At the r²SCAN level, an O atom (bonded to 1 In, 1 Ga and 2 Zn; 3.75 Å from the defect) at interstitial H (charge +1; as a hydroxyl; nearest metals Zn at 2.5 Å, In at 2.6 Å, Ga at 3.0 Å, In at 3.0 Å and In at 3.2 Å) in amorphous InGaZnO4 (remark: not checked against measurements; a learned potential made the glass; includes a lasting rearrangement of the glass; without the cell's charged background, about 0.2 eV higher per unit of positive charge; with the core hole its sign may differ) shows an initial-state O 1s binding-energy shift (relative to its element's mean in the defect-free film) of 0.57 eV and an initial-state O 1s binding-energy shift (relative to the same atom without the defect) of -0.08 eV.